Simulation summary

1. SbGaS$_2$Te (Cc, no. 9): HSE06 hybrid DFT calculated max. energy gap near E$_F$ 1.673 eV, calculated occupied-unoccupied gap 1.673 eV
2. Mg$_2$Cd$_3$Se$_2$Te$_3$ (I$\bar{4}$m2, no. 119): DFT (PBEsol) calculated direct band gap 1.102 eV
3. Sn3GeC4 (P-43m): DFT (PBEsol) heat of formation 0.69 eV/atom
4. La6AsP2Te3 (P-1): HSE03 density of states within about 0.4 eV of the Fermi energy 0.356 states/eV per atom